Computed values

* amorphous phase of Hf2Si2O5N2, reaction Hf-N + HCl → Hf-Cl + H-N of one molecule with one Hf-N bond, once the molecule has reacted with one 2.41 Å bond taken as typical, where the attacked hafnium was bonded to 5 O and 3 N and the departing nitrogen to 2 Si and 2 Hf, making angles of 90°, 97° and 129° with the bond: r²SCAN+rVV10 (remark: a learned potential made the glass; other bonds change too; the molecule falls apart with no barrier; the attacked bond doesn't fully break) net charge on the attacked Hf by Bader partitioning 2.58 e, Bader effective charge of the departing N atom -1.98 e, partial charge (Bader) on the molecule's Cl -0.69 e, q_Bader(transferred H) 0.45 e